Simulation summary

- GaAl₄N₃As₂ in P1, #1: HSE06 average distance from Al to its 2 nearest neighbors 1.933 Å